- Hf2PSe2 (space group R-3m, no. 166), ultrathin sheet, 3 layers thick: DFT-LDA calculated E_gap 0.00 eV
- Bi2Ca3Sb (space group P6_3/mcm, no. 193), (10-10)-oriented surface, film 21.5 angstroms in thickness: HSE12 calculated E_gap 0.00 eV
- TaTi3V6W2 (space group R3m, no. 160): HSE12s calculated E_gap 0.00 eV
- I7Ta3Te (space group P6_3mc, no. 186): HSE06+D3(BJ) calculated E_gap 1.23 eV
- L12 Rh3Ti, (111)-oriented surface, film 13.2 angstroms in thickness: r2SCAN+SOC calculated E_gap 0.00 eV; vs expt.: bulk Rh3Ti (Pm-3m): band gap = 0 eV (a metal, no gap)
- MoReS4 (space group Pm, no. 6), ultrathin sheet, number of layers: 1: r2SCAN+D3(BJ) calculated E_gap 0.46 eV
- MgHfZrPd (space group P4mm): MGGAC calculated E_gap 0.00 eV
- Cs4O6SSe (space group P3m1, no. 156): Hartree-Fock calculated E_gap 12.15 eV